First-principles data

C54 TiSi2 with Si substituted on Ti sites at the (131) twin boundary, substituting on the most open Ti site, one antisite atom per 0.73 nm², with a the shortest axis and c the longest by r2SCAN (remark: not checked against measurements) => segregation energy from a substitutional site in bulk TiSi2 (negative if bound) -1.11 eV